Calculations on the gas-phase dissociation HfMeF3 → HfF3 + CH3 with CCSD(T)//ωB97X-D3(BJ) (remark: not checked against measurements) yield a BDE at 0 K of 3.41 eV.
With B2GP-PLYP-D3(BJ)//ωB97X-D3(BJ), we obtain for H atom loss from gaseous ScH$_{2}$ to form ScH (remark: not checked against measurements; a ground state's spin is unsure) a BDE at 0 K of 2.72 eV.
With ωB97M-V//ωB97X-D3(BJ), we obtain for the gas-phase dissociation CF2Br2 → CF2Br + Br (remark: not checked against measurements) a BDE at 0 K of 2.71 eV.
With r2SCAN-D4//ωB97X-D3(BJ), we obtain for the gas-phase dissociation SeH(NMe2) → Se(NMe2) + H (remark: not checked against measurements) a BDE at 0 K of 2.61 eV.
With r2SCAN-D4//ωB97X-D3(BJ), we obtain for the gas-phase dissociation c-C2H4O → C2H3O (SMILES [CH]1CO1) + H (parent molecule: ethylene oxide) (remark: not checked against measurements) a BDE at 0 K of 4.20 eV.
With ωB97M-V//ωB97X-D3(BJ), we obtain for the gas-phase dissociation Co(CO)(NO)(NCMe) → Co(CO)(NCMe) + NO (NCMe: acetonitrile) (remark: not checked against measurements; the double hybrid and the other functionals disagree; spin-contaminated) a BDE at 0 K of 1.48 eV.
Calculations on F atom loss from gaseous BrF$_{3}$ to form BrF$_{2}$ with ωB97M-V//ωB97X-D3(BJ) (remark: not checked against measurements) yield a BDE at 0 K of 2.33 eV.
With CCSD(T)//ωB97X-D3(BJ), we obtain for O atom loss from gaseous TaO(OH)$_{2}$ to form Ta(OH)$_{2}$ (remark: not checked against measurements; a ground state's spin is unsure) a BDE at 0 K of 7.83 eV.
Calculations on the gas-phase dissociation Me2NNH2 → CH3NNH2 + CH3 (parent molecule: 1,1-dimethylhydrazine) with CCSD(T)//ωB97X-D3(BJ) (remark: not checked against measurements) yield a BDE at 0 K of 2.71 eV.
With r2SCAN-D4//ωB97X-D3(BJ), we obtain for the gas-phase dissociation ZnMe(OtBu) → Zn(OtBu) + CH3 (remark: not checked against measurements) a BDE at 0 K of 3.00 eV.
Calculations on bond scission in a free CH$_{3}$CO molecule to form CO and CH$_{3}$ (parent molecule: acetyl radical) with PBE0-D3(BJ)//ωB97X-D3(BJ) (remark: not checked against measurements) yield a BDE at 0 K of 0.77 eV.
With PBE0-D3(BJ)//ωB97X-D3(BJ), we obtain for the gas-phase dissociation PhOMe → C7H7O (SMILES [CH2]Oc1ccccc1) + H (parent molecule: anisole) (remark: not checked against measurements) a BDE at 0 K of 3.98 eV.